r2SCAN+rVV10 gives monoclinic Ga₂GeSb (Pm) an enthalpy of formation of -0.06 eV per atom.
r2SCAN+U gives CaAgCoF6 (C2) an enthalpy of formation of -2.61 eV per atom.
r²SCAN gives rhombohedral Cr₂GaC (R-3m) an enthalpy of formation of -0.08 eV per atom.
r²SCAN gives FrWCl7 (P63/mmc) an enthalpy of formation of -1.22 eV per atom.
r2SCAN+U gives pseudobrookite Fe₂TiO₅ an enthalpy of formation of -2.27 eV per atom. As measured, it has a formation enthalpy of -1753.5 kJ/mol, or -2.2717 eV/atom (pseudobrookite, 298 K).
r²SCAN predicts that monoclinic Li₂Nb₃O₃ (Cm) has an enthalpy of formation of -1.93 eV per atom.
r²SCAN predicts that tetragonal MgMn₄Ge₃ (P4/nmm) has an enthalpy of formation of -0.18 eV per atom.
r2SCAN+rVV10 predicts that rhombohedral Li₃SrCuTe₃ (R3m) has an enthalpy of formation of -1.14 eV per atom.
r2SCAN+rVV10 gives monoclinic FeTe₄ (P2₁/c) (no spin) an enthalpy of formation of 0.04 eV per atom.
r²SCAN predicts that rhombohedral Mg₂InRuO₆ (R3) has an enthalpy of formation of -2.02 eV per atom.
r2SCAN+U predicts that rhombohedral Mn₃O₂(SO₄) (R3) has an enthalpy of formation of -1.75 eV per atom.
r²SCAN predicts that monoclinic Zr₂Mo₂Si (C2/m) has an enthalpy of formation of -0.38 eV per atom.
r2SCAN+U predicts that Al2TiO4 (Fd-3m) has an enthalpy of formation of -3.03 eV per atom.
r2SCAN+U+rVV10 gives triclinic Mn₂WO₇ (P-1) an enthalpy of formation of -1.94 eV per atom.
r²SCAN gives orthorhombic Mn₂FeGa (Cmcm) an enthalpy of formation of -0.11 eV per atom.
r²SCAN predicts that NaLiTi2H2F12 (C2/c) has an enthalpy of formation of -3.12 eV per atom.